Calculated properties

Q: What does optB88-vdW give for NbGe2 in I4/mmm?
A: The formation enthalpy is -0.12 eV atom⁻¹.
Experiment gives NbGe2 (hexagonal, P6222) a formation enthalpy of -87.1 kJ/mol (298 K, derived from disproportionation temperature and thermodynamic data).

Task: estimate the LDA result for Ru4Al3Ga in No. 229.
Answer: formation enthalpy -0.55 eV atom⁻¹

Task: estimate the MS-PBEl result for WSi2C3 in P63mc.
Answer: formation enthalpy 0.17 eV atom⁻¹

Q: What does PBEsol+D3(BJ) give for CaMg2As2 in No. 164 (remark: doubtful: it includes the strain energy of another functional's geometry)?
A: The formation enthalpy is -0.94 eV atom⁻¹.

Q: What does rVV10 give for In2Se5S in No. 1?
A: The formation enthalpy is -0.27 eV atom⁻¹.

Q: What does HSE06 give for Al6N5P in P31m (remark: doubtful: it includes the strain energy of another functional's geometry)?
A: The formation enthalpy is -1.25 eV atom⁻¹.

Task: estimate the PBEsol result for IrAg2CuAl4 in No. 156.
Answer: formation enthalpy -0.29 eV atom⁻¹

Task: estimate the r2SCAN+D3(BJ)-ATM result for AuPO4 in No. 15.
Answer: formation enthalpy -1.44 eV atom⁻¹

Task: estimate the OFR2 result for AgIn2SnBi in No. 156.
Answer: formation enthalpy 0.06 eV atom⁻¹

Q: What does r2SCAN give for rock-salt ZrC?
A: The formation enthalpy is -1.07 eV atom⁻¹.
When ZrC (Fm-3m) is measured, the formation enthalpy is -48.5 kcal/mol (298 K).

Task: estimate the rev-vdW-DF2 result for CaAlSi in No. 129.
Answer: formation enthalpy -0.36 eV atom⁻¹

Task: estimate the PBEsol result for Mg3Y2Lu in No. 123.
Answer: formation enthalpy -0.07 eV atom⁻¹

Task: estimate the r2SCAN result for In3Ga3Al2N8 in No. 160.
Answer: formation enthalpy -0.58 eV atom⁻¹

Q: What does PET-OMAD-S (machine-learned potential) give for Sr4SbAs in No. 63?
A: The formation enthalpy is -0.87 eV atom⁻¹.

Q: What does PBEsol give for Fe2Co2NiPt3 in No. 69?
A: The formation enthalpy is -0.13 eV atom⁻¹.

Task: estimate the r2SCAN result for In4PN2Sb in No. 6.
Answer: formation enthalpy -0.01 eV atom⁻¹